Computed values

cubic Pd7Hf (Fm-3m, #225), under an applied pressure of 6 GPa by PET-OMat-S (machine-learned potential) => volume 15 Å³/atom
trigonal Ge3SeTe2 (P3m1, #156) by r²SCAN => hole mass (harmonic mean over directions) 0.215 m_e
orthorhombic AlAg6Ti (Pmm2, #25) by MGGAC => magnetic moment 0.1 μB/atom
orthorhombic MoTi4GeSi2 (Imm2, #44) by GGA-PBEsol (remark: without LO-TO splitting) => highest zone-center phonon 356 cm-1
tetragonal Pt2VNb (P4/mmm, #123) by PET-OMat-S (machine-learned potential) => lowest optical phonon at the zone centre (negative if imaginary) 41.18 cm⁻¹
hexagonal SnTa4C2As (P-6m2, #187) by GGA-PBEsol => lowest optical phonon at the zone centre (negative if imaginary) 70.53 cm⁻¹
Mo3Rh (Pm-3n) by WC => calculated band gap 0.0 eV
monoclinic NiCo2TiSi4 (Pm, #6) by SevenNet-0 (machine-learned potential) => bulk modulus 156 GPa
monoclinic PtPdFe2Te8 (C2/m, #12) by GGA-PBEsol (remark: doubtful) => shortest distance from Te to its first shell of neighbours 2.543 Å
orthorhombic FeIr3 (Cmcm, #63), biaxially strained by -1% in the (001) plane by r²SCAN => magnetic moment 0.0 μB/atom
cubic AgScSr2O6 (Fm-3m, #225) by LDA (remark: doubtful) => electron effective mass 0.45 m_e
TaNb2Se6H3 (Cc) by PET-OMAD-S (machine-learned potential) (remark: doubtful: it includes the strain energy of another functional's geometry) => formation energy -0.8 eV/atom
orthorhombic IrAsTe (Pca21, #29), [010] axis strained uniaxially by -0.75% by r²SCAN => electron effective mass 0.81 m_e
orthorhombic Ta2MgS4 (Imm2, #44) by SevenNet-0 (machine-learned potential) => lowest optical phonon at the zone centre (negative if imaginary) 73.64 cm⁻¹
tetragonal Co4MoSc3 (P4/mmm, #123) by BEEF-vdW => magnetic moment 0.4 μB/atom
tetragonal CoLaGe (P4/nmm, #129), opposite spins on successive (110) layers by r²SCAN => density of states within about 0.4 eV of the Fermi level 0.620 states/eV per atom, largest spin moment on one atom 1.336 μB, energy relative to the ferromagnetic start -26.44 meV per Co atom
tetragonal Pd3Fe (I4/mmm, #139) by GGA-PBEsol => magnetic moment 1.0 μB/atom [lab value: Pd3Fe (Cu3Au type, Pm-3m): saturation moment per atom = 1 μB (approximate value)]
tetragonal Au4CoRu4 (I4/mmm, #139), biaxially strained by -2.4% in the (100) plane by GGA-PBEsol => density of states within about 0.2 eV of the Fermi level 1.177 states/eV per atom, spin polarisation near the Fermi level -26.23 %, largest spin moment on one atom 1.883 μB, energy relative to the unstrained cell 17.33 meV/atom, mean in-plane stress, positive in tension -7.601 GPa
triclinic BiPb2SbTe5 (P1, #1), constrained to the Sn2BiSbTe5 lattice by r²SCAN => calculated smallest direct gap 0.477 eV
orthorhombic TaTiZr4N6 (Amm2, #38) by SOGGA11 => density of states within about 0.4 eV of the Fermi level 0.339 states/eV per atom
monoclinic AuAg2CsS2 (C2/c, #15) by r2SCANh => calculated smallest direct gap 2.818 eV
Pt4GeSi (P4/mmm) by GGA-PBEsol => formation energy -0.6 eV/atom
tetragonal In6Co (P4/mmm, #123) by HSE => calculated band gap 0.0 eV
tetragonal BiAlPt2ZrHf (I-4, #82), [001] axis strained uniaxially by +2% by PET-OMAD-S+D3(BJ) (machine-learned potential) => energy relative to the unstrained cell 3.805 meV/atom, uniaxial stress, positive in tension 2.991 GPa
hexagonal FeNbAs (P-62m, #189) by LDA (remark: not the ground state) => elastic constant C13 200.1 GPa, elastic constant C33 338.4 GPa, elastic constant C44 110.6 GPa, largest spin moment on one atom 0.372 μB, magnetocrystalline anisotropy (positive for an easy axis) -0.011 meV/atom, magnetocrystalline anisotropy per volume (positive for an easy axis) -0.132 MJ/m³
trigonal PbCd2Se2Te (P3m1, #156), constrained to the Cd2HgSe2Te lattice by GGA-PBEsol => hole mass (harmonic mean over directions) 0.436 m_e, median energy of the optical transitions 3.677 eV
hexagonal MoTi4CN2 (P-6m2, #187) by RPA@r2SCAN => formation energy -1.0 eV/atom
hexagonal CdGaZr4C2 (P-6m2, #187) by r²SCAN => density 6.694 g/cm³, mean distance to the nearest neighbour 2.498 Å, lattice constant a 3.333 Å, lattice constant c 14.73 Å, mean distance from the Cd site to its 12 nearest neighbours 3.271 Å
MgZrCo2 (Fm-3m) by PET-OMat-S (machine-learned potential) => volume 15 Å³/atom
triclinic C28H14I2N4 (P-1, #2) by HSE06+D3(BJ) => calculated band gap 0.2 eV
hexagonal Cu7Ag (P-6m2, #187), under an applied pressure of 3 GPa by r²SCAN => lattice constant a 4.089 Å, lattice constant c 7.289 Å, density 8.696 g/cm³, mean distance to the nearest neighbour 2.353 Å, shortest distance from Ag to its first shell of neighbours 2.361 Å, longest distance from Ag to its first shell of neighbours 2.676 Å
tetragonal Ga4PAsSb2 (I-42m, #121) by LAK (remark: doubtful: it includes the strain energy of another functional's geometry) => formation energy -0.3 eV/atom